With GGA-PBE, we obtain for an atomically thin sheet of titanium sulfide TiS<sub>2</sub> a frequency of the lowest Γ-point optical mode (negative values denote imaginary frequencies) of 128.8 cm-1.

Calculations on ordered W<sub>0.5</sub>Mo<sub>0.5</sub>N in P3m1 (-3% biaxial strain parallel to (0001)) with RPBE yield a density of states within about 0.2 eV of the Fermi energy of 0.355 states/eV per atom.

Calculations on the barium lead zirconium oxide BaPbZr<sub>2</sub>O<sub>6</sub> in Amm2 with GGA-PBE yield a density of 6.901 g/cm^3, a mean nearest-neighbour distance of 2.174 Å, a cell parameter a of 8.395 Å, a b of 5.938 Å, a lattice parameter c of 6.015 Å and a mean distance between the lead site and the 12 closest atoms of 2.996 Å.

Calculations on an atomically thin sheet of zirconium sulfide ZrS<sub>2</sub> (uniaxially strained in-plane by +2.4%, normal to a shortest lattice vector) with GFN1-xTB (tight binding) (remark: without LO-TO splitting) yield a highest optical phonon frequency at Γ of 277 cm-1.